PtNi₂Si₄ (platinum nickel silicide) [No. 166]; MACE-MPA-0 (machine-learned potential); K0 168 GPa
Sc₂ZrNiCu₂Ga₃ [No. 46]; SevenNet-0 (machine-learned potential); K0 106 GPa